With r²SCAN+rVV10, we obtain for Tl5Cd3Cl12 (P-62m, #189) a states at Fermi level with spin-orbit coupling of 0.25 per eV per atom.

Calculations on Ti4CuAuN2 (P-6m2) with r2SCAN yield a states at Fermi level with spin-orbit coupling of 0.35 per eV per atom.

With r2SCAN, we obtain for Ti2VSb (P42/mmc, #131) a states at Fermi level with spin-orbit coupling of 1.07 per eV per atom.

Calculations on Sc9Sn3C2 (P-3m1, #164) with r2SCAN yield a states at Fermi level with spin-orbit coupling of 0.69 per eV per atom.

With r2SCAN, we obtain for RuIr2 (Immm, #71) a states at Fermi level with spin-orbit coupling of 0.87 per eV per atom and a cohesive energy with spin-orbit coupling of 6.34 eV/atom.

Calculations on NaTlRhF6 (P42nm, #102) with r2SCAN yield a states at Fermi level with spin-orbit coupling of 0.29 per eV per atom.

With r2SCAN, we obtain for CrPd4PtP (P4/mmm) a states at Fermi level with spin-orbit coupling of 0.46 per eV per atom.

Calculations on Au4InSb (P2/c, #13) with r2SCAN yield a states at Fermi level with spin-orbit coupling of 0.34 per eV per atom.

Calculations on Gd3Tl5 (Cmcm, #63) with r2SCAN yield a states at Fermi level with spin-orbit coupling of 0.54 per eV per atom.

Calculations on Ca5LaPt6 (Cmmm, #65) with r2SCAN yield a states at Fermi level with spin-orbit coupling of 0.25 per eV per atom and a cohesive energy with spin-orbit coupling of 4.69 eV/atom.

Calculations on La3Cu4Sn4 (Immm, #71) with r2SCAN yield a states at Fermi level with spin-orbit coupling of 0.25 per eV per atom.

With r2SCAN, we obtain for RuPtP (Pnma, #62) a states at Fermi level with spin-orbit coupling of 0.31 per eV per atom and a cohesive energy with spin-orbit coupling of 5.43 eV/atom.

Calculations on Nb5AlSb2 (I4/mcm, #140) with r2SCAN yield a states at Fermi level with spin-orbit coupling of 0.46 per eV per atom.

With r2SCAN, we obtain for LiNp2F8 (C2/m, #12) a states at Fermi level with spin-orbit coupling of 0.68 per eV per atom.

With r2SCAN, we obtain for Fr2MgZn3F12 (R-3m, #166) a states at Fermi level with spin-orbit coupling of 0.28 per eV per atom.

Calculations on Ba2AgZrTe5 (Cmc21) with r²SCAN+rVV10 yield a states at Fermi level with spin-orbit coupling of 0.37 per eV per atom.

With r2SCAN, we obtain for YAuGa (C2/m, #12) a states at Fermi level with spin-orbit coupling of 0.34 per eV per atom.

Calculations on La2Ni8Sb (Amm2) with r2SCAN yield a states at Fermi level with spin-orbit coupling of 0.71 per eV per atom.

With r2SCAN, we obtain for MnPt14Cu (P4/mmm, #123) a states at Fermi level with spin-orbit coupling of 1.08 per eV per atom and a cohesive energy with spin-orbit coupling of 5.11 eV/atom.

Calculations on BaLa3Au4 (Pm, #6) with r2SCAN yield a states at Fermi level with spin-orbit coupling of 0.89 per eV per atom.

Calculations on Sr2Rh4IrSn3 (P-4m2) with r2SCAN yield a states at Fermi level with spin-orbit coupling of 0.63 per eV per atom.

Calculations on PuMgSbI (R-3m, #166) with r²SCAN+rVV10 yield a states at Fermi level with spin-orbit coupling of 0.57 per eV per atom.

With r2SCAN, we obtain for ZrNb4Ir5 (P4/mmm, #123) a states at Fermi level with spin-orbit coupling of 0.83 per eV per atom and a cohesive energy with spin-orbit coupling of 6.90 eV/atom.

With r2SCAN, we obtain for Ba2AgAu6Si (R-3m, #166) a states at Fermi level with spin-orbit coupling of 0.42 per eV per atom.